Computed values

Ag1 Li1 in P4/mmm, No. 123 by DFT (LDA) -> B0 59 GPa
InBNP in P-6m2 by PBE+D3(BJ) -> B0 68 GPa